Calculated properties

RPBE on rescaled r2SCAN geometries predicts that a free-standing 1.3 nm thick (0001) film of hexagonal TaN (tantalum mononitride) (space group P-6m2) (9 atomic planes, Ta termination on each side, ordered Cl adsorption on the top surface at 6.7 atoms nm⁻²) (remark: not checked against measurements; the adsorbed atoms are so close that they probably repel and overlap) has an adsorption energy per Cl atom relative to ½ Cl2 (negative = bound, no ZPE) of -2.85 eV.

r2SCAN predicts that a free-standing 1.24 nm thick (111) film of orthorhombic TiSi2 (titanium disilicide) (space group Fddd) (a<b<c axis convention, 20 atomic layers, both sides ending in Si with the cut 0.28 Å above the next Si layer, ordered layer of adsorbed Cl (4.4 atoms/nm²) on the top surface) (remark: not checked against measurements; for the clean film: partly reconstructed from the ideal cut) has an adsorption energy per Cl atom relative to ½ Cl2 (negative = bound, no ZPE) of -2.00 eV.